Calculations on LaYNi4In2 (Pmm2) with r2SCAN yield a cell volume per atom of 18.5 Å³/atom.

Calculations on BaF6NiSr (#163) with r²SCAN+U yield a bulk-to-shear modulus ratio of 2.99, a longitudinal elastic wave velocity (vl) of 4.40 km s⁻¹, a transverse elastic wave velocity vt of 2.12 km s⁻¹, a Debye sound velocity vD of 2.38 km s⁻¹, a θ_Debye of 272 K and a lower limit of lattice thermal conductivity of 0.71 W/(m K).

With r2SCAN, we obtain for AuCo2MnN (#123) a bare intraband plasma frequency ħω_p of 3.78 eV, an unscreened plasma energy (minimum over polarisation directions) of 3.11 eV, a solar absorptance αs (opaque) of 48 %, a daylight transmission at 10 nm thickness of 23 %, a hyperbolic bandwidth of 0.00 eV and an absorptive part ε2 of the interband dielectric function averaged from 800 to 2500 nm of 21.

Calculations on F6SnTl2 (#164) with r²SCAN shifted to the HSE06 gap yield a n(0) of 1.73, an electronic contribution to the dielectric constant of 2.98, an index of refraction at 589 nm of 1.75, a double refraction at long wavelengths of 0.025, a birefringence at a wavelength of 589 nm of 0.028 and an Abbe number Vd of 36.

With r²SCAN+rVV10, we obtain for AsGaS4 (#14) a ⟨V_Bader⟩(Ga) of 12.2 Å³, a ⟨V_Bader⟩(As) of 14.3 Å³ and a ⟨V_Bader⟩(S) of 29.6 Å³.

Calculations on AlB2-type tantalum diboride with r2SCAN yield an abs. cross section per particle volume (small sphere in water, 400–700 nm) of 17 μm²/μm³ and an abs. cross section per particle volume (small sphere in water, 700–1350 nm) of 2.3 μm²/μm³.

Calculations on K3Se6TlU2 (#12) with r²SCAN+rVV10 yield a cell volume per atom of 30.8 Å³/atom.

With r²SCAN shifted to the HSE06 gap, we obtain for BaF3 (#166) a n(0) of 1.95, an electronic contribution to the dielectric constant of 3.79, an index of refraction at 589 nm of 2.24, a double refraction at long wavelengths of 1.039, a birefringence at a wavelength of 589 nm of 1.648 and a direct absorption onset at α = 1 μm⁻¹ of 2.99 eV.

Calculations on Ba2MnSbSe5 (#36) with r²SCAN+rVV10 yield a bulk resistivity times mean free path along the axis where the product is largest of 424 ×10⁻¹⁶ Ω m² and a spin polarisation of the current of 97 %.

With r2SCAN, we obtain for MnPd4Al (Cmmm) a Mn-site Vzz of -0.31 ×10²¹ V/m², a Mn-site field-gradient asymmetry parameter of 0.75, a Mn quadrupolar coupling constant CQ (absolute value) of 2.51 MHz, a frequency of the uppermost Mn NQR line of 0.692 MHz, an Al-site Vzz of -0.14 ×10²¹ V/m² and an Al-site field-gradient asymmetry parameter of 0.41.

Calculations on C10H12CuN2O8S2 (#14) with r²SCAN+rVV10 yield a carbon 2p occupation number per atom of 2.8, a band center ε_2p − E_VBM of occupied C states of -5.19 eV, an oxygen 2p occupation number per atom of 4.9, a band center ε_2p − E_VBM of occupied O states of -3.66 eV, a sulfur 3p occupation number per atom of 1.5 and a band center ε_3p − E_VBM of occupied S states of -7.07 eV.

With r2SCAN, we obtain for Sb2Ti6Zn (#189) a bulk resistivity times mean free path along the axis where the product is largest of 67.3 ×10⁻¹⁶ Ω m².